First-principles data

FeSiO3 in Pbca was studied in r²SCAN+U+rVV10, where its calculated band gap equals 2.58 eV.